- BaSrZrSnO6 [P4/nmm]: HSE06 hybrid DFT calculated least direct gap 4.23 eV, calculated band gap with spin-orbit coupling 4.24 eV
- (010)-oriented HfMnSi2 surface [Pbam]: r2SCAN meta-GGA work function 3.7 eV